Simulation summary

LC-ωPBE-D3(BJ)/SMD//B3LYP-D4 gives Si–N bond cleavage in the silicon nitride cluster model Si(NHSiH3)2(OH)-NHSiH3 by F⁻ with NH4⁺ in aqueous solution (associative reaction path, 1 M etchant as a preformed complex, 3 added explicit waters) (remark: this method missed its lab check) a G_rel of the reactant complex (RC) at 25 °C, with the infinitely separated reactants set to zero of 14.3 kJ/mol, a Gibbs free energy of the first transition state (Si-F bond formation) relative to the separated reactants at 25 °C of 84.0 kJ/mol, a Gibbs free energy change for forming the intermediate adduct from the separated reactants at 25 °C of 30.2 kJ/mol, a free energy of the second transition state (Si–N bond breaking) relative to the isolated reactants at 25 °C of 36.6 kJ/mol and a G_rel of the product complex (25 °C, reference: infinitely separated reactants) of 6.9 kJ/mol. PBE0-D3(BJ)/SMD//B3LYP-D4 gives HF-promoted Si–N hydrolysis of the silicon nitride model cluster Si(NH2)3-N(SiH3)2 in water (associative attack at 1 molar etchant, with 3 more water molecules included explicitly) (remark: this method missed its lab check) a G_rel of the reactant complex (RC) at 25 °C, with the infinitely separated reactants set to zero of -5.8 kJ/mol, a Gibbs free energy of the first transition state (Si-O bond formation) relative to the separated reactants at 25 °C of 29.5 kJ/mol, a G(first intermediate, adduct) − G(separated reactants) at 25 °C of -1.1 kJ/mol, a ΔG‡ of TS2 (2 H transfers) measured from the separated reactants at 25 °C of 6.7 kJ/mol, a relative Gibbs energy of the adduct INT2 (25 °C, separated reactants as zero) of 0.5 kJ/mol and a free energy of the third transition state (2 hydrogen transfers) relative to the isolated reactants at 25 °C of 7.0 kJ/mol. LC-ωPBE-D3(BJ)/SMD//B3LYP-D4 gives the aqueous cleavage of the Sn-O bond of Sn(OH)3-OZn(OH)(H2O)2 (a cluster model of an oxide of In, Ga, Zn or Sn, such as IGZO or ITO) by HF2⁻ (microsolvated by 3 extra waters, 1 mol/L etchant, metal binds the entering ligand first) (remark: this method missed its lab check; includes the metal's uptake of water; the metal may hold too few waters; forms with a further bridge, which can be much lower, were left out) a G_rel of the reactant complex (RC) at 25 °C, with the infinitely separated reactants set to zero of -75.0 kJ/mol, a Gibbs free energy of the first transition state (Sn-F bond formation) relative to the separated reactants at 25 °C of -60.2 kJ/mol, a ΔG of the first intermediate (bond unbroken, new non-aqua ligand on the metal) vs. separated reactants at 25 °C of -117.0 kJ/mol, a relative Gibbs energy ΔG of INT2 (bond uncleaved, incoming non-water group bound to the metal, 25 °C, separated reactants as zero) of -74.2 kJ/mol, a Gibbs free energy change from the isolated reactants to transition state 3 (tin–oxygen bond scission) at 25 °C of -67.9 kJ/mol and a G_rel of the product complex (25 °C, reference: infinitely separated reactants) of -114.6 kJ/mol. r2SCAN-D4/SMD//B3LYP-D4 predicts that the aqueous cleavage of the Ge-H bond of GeH(GeH3)2-H (a cluster model of germanium) by HO2⁻ (keeping its O-O bond) (3 further explicit waters, etchant at 1 mol/L, direct path with no adduct) (remark: this method missed its lab check) has a G_rel of the reactant complex (RC) at 25 °C, with the infinitely separated reactants set to zero of 17.4 kJ/mol, a Gibbs free energy of activation for Ge–O bond formation, Ge–H bond cleavage and H transfer at 25 °C relative to the separated reactants of 105.7 kJ/mol and a G_rel of the product complex (25 °C, reference: infinitely separated reactants) of 14.8 kJ/mol.